Simulation summary

1. CuAu-ordered AlGaAs2: PBE cell volume per atom 24 A^3/atom